VRu3C [Pm-3m, #221]; r2SCAN; largest atomic moment 1.67 μB; magnetisation 0.15 T; size of the spin polarisation at Fermi level 69 %; lead of parallel spins over the best other order 17 meV per magnetic atom
MnFe2Pd [Fm-3m]; r2SCAN; largest atomic moment 3.48 μB; magnetisation 2.20 T; size of the spin polarisation at Fermi level 65 %; lead of parallel spins over the best other order 22 meV per magnetic atom
B2 ZrCo [Pm-3m]; r2SCAN; largest atomic moment 1.50 μB; magnetisation 0.35 T; size of the spin polarisation at Fermi level 56 %; lead of parallel spins over the best other order 17 meV per magnetic atom
TiNi2Si2 [I4/mmm, #139]; r2SCAN (remark: the magnetic order is undecided); largest atomic moment 0.12 μB; magnetisation 0.07 T; size of the spin polarisation at Fermi level 15 %; lead of parallel spins over the best other order 0.8 meV per magnetic atom